Within HSE06 (partly with r2SCAN force constants) + T-matrix and Boltzmann transport, interstitial Co in 3C-SiC in F-43m (charge -1, no free-carrier scattering, 1e20 defects/cm³) (remark: the same calculation in r2SCAN missed its lab check on dopants that give free carriers; the defect's scattering is probably a little low) is found to have an average defect scattering rate of 2 THz phonons from the force-constant difference alone of 0.057 ns⁻¹, an average defect scattering rate of 3 THz phonons from the force-constant difference alone of 0.32 ns⁻¹, an average defect scattering rate of 4 THz phonons from the force-constant difference alone of 1.1 ns⁻¹, an average defect scattering rate of 6 THz phonons from the force-constant difference alone of 7.0 ns⁻¹, an average defect scattering rate of 8 THz phonons from the force-constant difference alone of 35 ns⁻¹ and an average defect scattering rate of 12 THz phonons from the force-constant difference alone of 42 ns⁻¹.
Cr$_{Zn}$ in ZnO (zinc oxide) (charge state +1, 3 unpaired electrons, free-carrier scattering neglected, defect concentration 1 × 10²⁰ cm⁻³) was studied in PBEsol (partly with r2SCAN force constants) + T-matrix and Boltzmann transport (remark: the same calculation in r2SCAN missed its lab check on dopants that give free carriers; the defect's scattering is probably a little low; leaves out scattering by the defect's spin or reorientation; the longest shear waves are probably too slow; the force constants are rough; sensitive to a small gap between the defect's levels), where its average defect scattering rate of 0.5 THz phonons from the force-constant difference alone equals 0.11 ns⁻¹ and its average defect scattering rate of 1 THz phonons from the force-constant difference alone equals 2.3 ns⁻¹.
Within PBEsol (partly with r2SCAN force constants) + T-matrix and Boltzmann transport, Fe on Ga's site in ZnInGaO4 in R3m (ordered model, neutral, 5 unpaired electrons, 1e20 defects/cm³) (remark: the same calculation in r2SCAN missed its lab check; leaves out scattering by the defect's spin or reorientation; the real, disordered material conducts heat much less well) is found to have an average defect scattering rate of 0.5 THz phonons from the force-constant difference alone of 0.00089 ns⁻¹ and an average defect scattering rate of 2 THz phonons from the force-constant difference alone of 0.28 ns⁻¹.